Computed values

Task: estimate the r2SCAN meta-GGA result for a neutral scandium-site vacancy in ScMn₂Al₅ [I4/mmm, tetragonal] (32-atom cell, from the pure elements).
Answer: formation enthalpy 2.74 eV

Q: What does HSE06+D3(BJ) give for a 2D sheet of ErSeI [Pmmn, orthorhombic] (1 layer) (remark: not the ground state)?
A: The magnetic moment is 1.00 Bohr magnetons per atom.

Task: estimate the HISS+SOC result for the (110) surface of Y3Au4Ga2 [C2/m] (8.2 Å film).
Answer: N(E) within ~0.2 eV of EF 0.423 states/eV per atom

Task: estimate the DFT (PBEsol) result for Ba₄Cu₈Te₅Se₃ [Pm, monoclinic].
Answer: density ρ 6.893 g/cm3, avg. NN distance rNN 2.660 angstrom, a 9.790 angstrom, cell length b 4.311 angstrom, c 11.03 angstrom and conventional-cell β 90.03 °

Task: estimate the OFR2 result for copper substituting for germanium in Ca₃ZnAl₃Ge₂ [P31m, trigonal] (1 in 6) (remark: doubtful: it includes the strain energy of another functional's geometry).
Answer: energy of substitution 1.15 eV

Task: estimate the DFT (PBEsol) result for the (001) surface plane of Ir₈Pd [I4/mmm, tetragonal] (5.7 Å film).
Answer: E_vac − EF 5.49 eV

Q: What does r2SCAN meta-GGA give for Fe₃Co₄Pt [I4/mmm, tetragonal]?
A: The a is 3.988 angstrom and the c is 11.98 angstrom.

Task: estimate the HSE06 hybrid DFT result for a (100) film of Pt8Al (about 8 Å thick ({110} on the underlying cubic axes), with Ni for the outermost Pt).
Answer: magnetic moment 0.44 Bohr magnetons per atom

Q: What does HSE06 hybrid DFT give for the (010) surface of Cd2Hg2STe3 [Cm] (4.5 Å film) (remark: doubtful: it includes the strain energy of another functional's geometry)?
A: The specific surface energy is 0.13 J/m2.

Q: What does HSE06 hybrid DFT give for a (110)-oriented slab of Y₃Zn₂Ga (about 8 Å thick, with In for the outermost Ga)?
A: The calculated bandgap is 0.00 eV.

Task: estimate the MACE-MPA-0 (machine-learned potential) result for Y₂PbTe₄ [C2/m, monoclinic].
Answer: lowest zone-center optical phonon frequency (negative if imaginary) 40.62 cm^-1

Task: estimate the DFT (PBEsol) result for ordered ZrSi₁.₂₅Ge₀.₇₅ [Cm, monoclinic].
Answer: longitudinal wave velocity of the polycrystalline aggregate 6.546 km/s, polycrystalline transverse sound velocity 3.976 km/s and ΘD (elastic) 510.3 K